crystal & symmetry & system & method & remark & result \\
\hline
2H-WSe2 & P63/mmc & O on Se's site next to O on Se's site, 2H polytype, at the measured lattice, charge 0, D3h symmetry, atom: the other of the defect's two O, with 3 W and 1 O as neighbours & r²SCAN & - & single-atom (Einstein) wavenumber (stiffest axis, with all other atoms held) 583 cm-1; single-atom (Einstein) wavenumber (middle axis, with all other atoms held) 462 cm-1; single-atom (Einstein) wavenumber (softest axis, with all other atoms held) 460 cm-1 \\
α-cristobalite SiO2(101) with 4.9 F per nm² & - & C atom (bonded to 3 H and N; one of 8 alike) of intact adsorbed Sn(NMe2)4, coverage 0.61 per nm² & r²SCAN on r²SCAN+rVV10 geometries & - & Bader charge of C (ground state) 0.38 e; Bader charge of C (with the core hole, counting its charge) -0.75 e; adsorbate's gain of Bader electrons with the core hole (which overstates the charge transfer) 0.06; range of the initial-state C 1s shifts over the like atoms (highest less lowest) 0.59 eV \\
Si(110) surface with all other surface sites capped by H & - & reaction Ge2H6(g) → Ge2H5* + H* (dissociative adsorption) at two top atoms that face each other across a trough (bare Si and bare Si), 1.25 nm² surface cell & transition-state theory on HSE06-D3(BJ)//r²SCAN+rVV10 & r2SCAN+rVV10 missed its lab check on barriers; a barrierless path may exist & log10 of the rate constant of crossing the barrier in s⁻¹ (from the adsorbed state, 800 °C) 12.0; log10 of the rate constant of crossing the barrier in s⁻¹ (from the adsorbed state, 1000 °C) 12.1 \\
(001)-oriented anatase TiO₂ after surface hydroxylation (4.7 × 10¹⁴ terminal OH groups/cm²) & - & surface Ti atom (bonded to 5 O, and to N of the adsorbate; 1.5 Å below the adsorbate-free surface's top heavy atom; one of 2 alike) beside the adsorbed product of the step O-H* + Zr(NMe2)4 → O-Zr(NMe2)3* + HNMe2, surface coverage 0.78 nm⁻² & PBEsol ΔSCF on r²SCAN+rVV10 geometries & its lab check passed, but had no case like this; the real surface's full reconstruction is left out; its calibration, in a metal, may not carry over; the product may have lower forms; less sure, as electrons probably drifted into a level that the hole pulls down; less sure for a transition metal in a compound & core-level Ti 2p3/2 binding energy (from the vacuum level of the adsorbate-free surface, calibrated to one measured line) 462.71 eV \\
near-interfacial V_O defect with one H atom added, a-HfO₂ on a-InGaZnO₄ & - & z = 1.9 Å into amorphous HfO₂, with z = 0 at interface 1 & r²SCAN & one site in one model; includes a wider rearrangement of the stack; a lower structure may be missing; the passivant doesn't stay bonded at the defect; not checked against measurements & binding energy (positive if bound) relative to a free H atom (Fermi level at the VBM of amorphous InGaZnO4) 5.08 eV; binding energy (positive if bound) relative to a free H atom (Fermi level at mid-gap of amorphous InGaZnO4) 4.33 eV; binding energy (positive if bound) relative to a free H atom (Fermi level at the CBM of amorphous InGaZnO4) 3.57 eV \\
zinc-blende boron nitride & - & Ni_B, spin-polarized, total moment 2 μB at charge state +1 and 3 μB at charge state 0 & DD-r²SCAN & such barriers missed their lab check, and real ones can be far lower & Marcus capture barrier (hole capture at charge 0) 0.00 eV \\
rutile TiO₂ supercell (16 formula units) with 1 Gd and 1 Ta substituting for Ti atoms & - & minimum-energy arrangement among those tried, cell and ions relaxed to zero stress, Cm, a ≤ b along the undistorted rutile axes, single-domain state, fixed cell, 0 K & GGA-PBEsol & the same calculation in r2SCAN+rVV10 missed its lab check; the rutile cell can't hold a distortion that may lower it; functionals disagree on how polar it is; the cell is polar, so this may be a frozen ferroelectric's response; undoped rutile TiO2 comes out much too soft & lowest principal static permittivity 152; middle principal static permittivity 206; highest principal static permittivity 307 \\
amorphous In-Ga-Zn oxide (In:Ga:Zn = 2:1:2) & - & In atom (bonded to 5 O; to 4 O without the defect; 2.67 Å from the defect) at two interstitial H from a split H2 (charge 0; as one H on metal and a hydroxyl; the metals nearest to either H are Zn at 1.6 Å, In at 2.7 Å, In at 2.8 Å, Zn at 2.8 Å and In at 3.1 Å) & r²SCAN & not checked against measurements; a learned potential made the glass; with the core hole its sign may differ & initial-state In 1s binding-energy shift (relative to its element's mean in the defect-free film) 0.01 eV; initial-state In 1s binding-energy shift (relative to the same atom without the defect) 0.34 eV \\
the transition state for diffusion of P into the Sc-terminated ScSi(010) surface & - & axes c < a < b, 1.7 P atoms/nm², between its most stable site on the surface and that 2.15 to 4.3 Å deep & rev-vdW-DF2 & run without spin, though it may be magnetic; the saddle leads to a state with a displaced host atom & vibrational frequency of P in the fixed host (lower of two modes across the path) 343 cm⁻¹; vibrational frequency of P in the fixed host (higher of two modes across the path) 397 cm⁻¹ \\
beta-Ga2O3 & C2/m & Be on Ga's site, on the Ga site with 4 O neighbours at a mean 1.84 Å, net spin 1 μB at charge 0 and 0 μB at charge -1 & r²SCAN & the host also self-traps holes; such energies were too low in their lab check & vertical photoionization energy (hole release from charge 0) 1.58 eV \\
Al3 In1 P4 & P4̄3m & Pd_In, ordered alloy, under the most favorable growth conditions for the defect, Δμ_Pd = -0.79 eV and Δμ_In = -0.4 eV relative to the elemental phases & r²SCAN with HSE06 band edges & not checked against measurements & formation energy with Fermi level at valence band top (charge +2) 1.82 eV; formation energy with Fermi level at valence band top (charge +1) 1.96 eV; formation energy with Fermi level at valence band top (charge 0) 2.44 eV; formation energy with Fermi level at valence band top (charge -1) 3.64 eV; formation energy with Fermi level at valence band top (charge -2) 5.59 eV; formation energy with Fermi level in mid gap 2.44 eV \\
4H-SiC:Ti (P63mc, [Ti] = 1.3×10²¹ cm⁻³, 2.78% of Si sites) & - & uncharged dopants in a regular array, each on a quasi-cubic site next to 4 carbon atoms, r2SCAN lattice as before doping, 3m symmetry at the dopant, SOC ignored & HSE06 on r²SCAN geometries & not checked against measurements; another form is close in energy, and other methods may prefer it & number of free carriers per dopant in the host's bands 0.00 \\
fcc Cu Σ5(310)[001] symmetric tilt grain boundary with substitutional Ta & - & coverage of 1 Ta per 0.20 nm² of grain boundary, strained in tension perpendicular to the boundary at 0 K without Poisson contraction, 40-site bicrystal supercell with a smallest lateral dimension of 3.6 Å and boundaries separated by 12 Å & r²SCAN & - & mean lateral stress (at the highest normal stress, tension positive) 14.5 GPa; shear stress on the boundary plane (at the highest normal stress) 0.0 GPa \\
reaction in water of the HF₂⁻ anion with the silicon nitride model compound Si(NH₂)₃-NH₂ to break the Si–N bond & - & 6 extra explicit H2O, [etchant] = 1 M, associative pathway & PBE0-D3(BJ)/SMD//B3LYP-D4 & this method missed its lab check & Gibbs energy of the reactant complex relative to the separated reactants (25 °C) -8.8 kJ/mol; Gibbs energy of the first transition state relative to the separated reactants (Si-F forms, 25 °C) 17.8 kJ/mol; Gibbs energy of the intermediate relative to the separated reactants (adduct, 25 °C) -35.1 kJ/mol; Gibbs energy of the second transition state relative to the separated reactants (Si-N breaks, 25 °C) -7.7 kJ/mol; Gibbs energy of the product complex relative to the separated reactants (25 °C) -47.2 kJ/mol \\
TaBr₅ + CH₃CH₂OH → Ta(CH₃CH₂O)Br₄ + HBr (gas-phase protonolysis) & - & - & transition-state theory with Eckart tunneling on ωB97M-V//ωB97X-D3(BJ) & this method missed its lab check on rates; overstated, as the saddle lies below the reactants & log10 of the reaction probability per collision (100 °C, high-pressure limit) -3.4; log10 of the reaction probability per collision (200 °C, high-pressure limit) -3.9; log10 of the reaction probability per collision (300 °C, high-pressure limit) -4.1; log10 of the reaction probability per collision (400 °C, high-pressure limit) -4.3 \\
amorphous In-Ga-O with In:Ga = 1:2 & - & O atom (bonded to 1 In and 2 Ga; 3.64 Å from the defect) at interstitial H (charge +1; as a hydroxyl; nearest metals Ga at 2.4 Å, In at 2.6 Å, In at 2.7 Å, In at 3.0 Å and Ga at 3.1 Å) & r²SCAN & not checked against measurements; a learned potential made the glass; without the cell's charged background, about 0.2 eV higher per unit of positive charge; with the core hole its sign may differ & initial-state O 1s binding-energy shift (relative to its element's mean in the defect-free film) 0.58 eV; initial-state O 1s binding-energy shift (relative to the same atom without the defect) 0.21 eV \\
N5 Ta4 & I4/m & interstitial In (Inᵢ) diffusion & PBEsol on r²SCAN geometries & not checked against measurements; a lower path may be missing & migration barrier (along [001]) 4.51 eV; upper bound on the migration barrier (in all three dimensions) 5.21 eV; solution energy at the highest saddle (against bulk In) 9.24 eV \\
a 4-atom Pd cluster on a free monolayer of MoS2, with one top S in 16 missing & - & unreacted with the surface & GGA-PBEsol & the same calculation in r2SCAN+rVV10 missed its lab check; the flat form isn't level & energy of the heaped or upright form less the flat-lying form 0.54 eV \\
columbium (Nb) & Im3̄m & Pd_Nb & optB86b-vdW on r²SCAN geometries & not checked against measurements & solution energy (against bulk Pd) -0.87 eV \\
Ir(111), with a quarter layer of O in fcc hollows (2×2) & - & C atom (bonded to 2 H and 2 C) of intact adsorbed CpH, coverage 0.98 per nm² & r²SCAN+rVV10 & a bond of the surface opens & shortest bond length C-H 1.09 Å; longest bond length C-H 1.10 Å; shortest bond length C-C 1.52 Å; longest bond length C-C 1.55 Å; height above the adsorbate-free surface's top heavy atom 1.7 Å \\
vanadium disilicide (VSi₂) & P6₂22 & C_Si & RPBE & not checked against measurements & formation energy relative to that of C's most stable site (extreme Si-rich limit, where a native defect costs no energy) 2.05 eV \\
amorphous indium gallium zinc oxide with an atomic ratio of In:Ga:Zn = 3:2:1 & - & Zn atom (bonded to 5 O; 3.91 Å from the defect) at an O vacancy holding one H (charge -1; as H on metal; the missing O was bonded to 2 In, 1 Ga and 1 Zn; nearest metals Zn at 1.8 Å, Ga at 2.0 Å, In at 2.2 Å, In at 2.6 Å and In at 3.3 Å) & LAK on r²SCAN geometries & such values missed their lab check; a learned potential made the glass; it may ionize in a larger cell; metals trap two of the electrons, and in HSE06 such forms are almost never as stable as charge +1; includes a lasting rearrangement of the glass & quadrupole coupling C_Q of ⁶⁷Zn -10.9 MHz \\
amorphous In-Ga-O with In:Ga = 2:1 & - & In atom (bonded to 7 O; 2.75 Å from the defect) at interstitial H (charge -1; as a hydroxyl; nearest metals Ga at 2.3 Å, In at 2.4 Å, In at 2.5 Å, In at 2.7 Å and In at 2.8 Å) & LAK on r²SCAN geometries & such values missed their lab check, which had only other elements; a learned potential made the glass; it may ionize in a larger cell; metals trap two of the electrons, and in HSE06 such forms are almost never as stable as charge +1 & quadrupole coupling C_Q of ¹¹⁵In -178 MHz \\
bare Cu2O(111) & - & etch step SOCl2(g) → Cl (on 1 Cu) + SOCl (on 3 Cu), with the surface's Cu-Cu and Cu-Cu formed, and Cu-Cu, Cu-Cu, Cu-Cu and Cu-Cu parted (SOCl2 breaking its S-Cl bond), 1.24 nm² cell & HSE06-D3(BJ)//r²SCAN+rVV10 & not checked against measurements; its electronic state is in doubt; the surface is metastable, as it has a lower form & reaction energy (from the separated reactants to the product) -1.88 eV \\